At the HSE level, triclinic OsC6N4H8Cl4 in P-1, no. 2 shows a theoretical band gap of 1.8 eV.
According to HSE, monoclinic BC2CsF8 in P21/m, no. 11 has a theoretical band gap of 8.4 eV.
According to HSE, orthorhombic B4ErMo in Pbam, no. 55 (remark: 4f levels left out) has a theoretical band gap of 0.5 eV.
At the r²SCAN level, orthorhombic BiLaPd2 in Pmmn, no. 59 shows a theoretical band gap of 0.0 eV.